{"compound": "Sr₄Pd₂Au intermetallic", "space_group": "R3m", "system": "R3m order with 75% unlike pairs", "method": "MS-PBEl", "remark": "doubtful: it includes the strain energy of another functional's geometry", "energy relative to the R3̄m ordering with 100% unlike pairs [meV/atom]": -3.833}
{"compound": "VFe4AlSi2", "space_group": "R3m", "system": "R3m order with 50% unlike pairs", "method": "RPA@r²SCAN", "energy relative to the R3̄m ordering with 100% unlike pairs [meV/atom]": 31.70}
{"compound": "MgZr₂Pt₄Zn intermetallic", "space_group": "R3m", "system": "R3m order with 25% unlike pairs", "method": "HSEsol", "remark": "doubtful: it includes the strain energy of another functional's geometry", "energy relative to the R3̄m ordering with 100% unlike pairs [meV/atom]": 55.79}
{"compound": "VMnCo₄Ga₂ intermetallic", "space_group": "R3m", "system": "R3m order with 25% unlike pairs", "method": "PET-OMat-S (machine-learned potential)", "energy relative to the R3̄m ordering with 100% unlike pairs [meV/atom]": 53.75}
{"compound": "MgScAu4Zn2", "space_group": "R3m", "system": "R3m order with 50% unlike pairs", "method": "MACE-MPA-0 (machine-learned potential)", "energy relative to the R3̄m ordering with 100% unlike pairs [meV/atom]": 31.65}
{"compound": "FeCu₂Al₄ intermetallic", "space_group": "R3m", "system": "R3m order with 50% unlike pairs", "method": "PBEsol", "energy relative to the R3̄m ordering with 100% unlike pairs [meV/atom]": 49.58}